Calculated properties

The O–P complex (OC–PSi) in 4H-SiC (P6₃mc, #186) was studied in HSE06, where its triple donor level (+3/+2) above Ev equals 0.24 eV, its triple donor level (+3/+2) below Ec equals 2.90 eV, its double donor level (+2/+1) above Ev equals 0.94 eV and its double donor level (+2/+1) below Ec equals 2.21 eV.
B on Ge's site in Sr3Ge2B6O16 (P-1) was studied in r2SCAN with HSE06 band edges (remark: further charges may be stable), where its acceptor level (0/-1) above Ev equals 2.01 eV and its acceptor level (0/-1) below Ec equals 4.60 eV.